Calculations on a platinum atom occupying a magnesium lattice site (Pt(Mg)) in periclase (magnesium oxide) (charge -1, spin 1/2, about D4h symmetry, nucleus: Mg with 6 O at 2.09 to 2.13 Å, 2.95 Å from the atom with the most spin, mean of 4 alike) with HSE (remark: the isotropic part lacks core polarization) yield an isotropic hyperfine constant a(²⁵Mg) of 0.62 MHz and a b(²⁵Mg) = (A∥ − a)/2 of -0.13 MHz.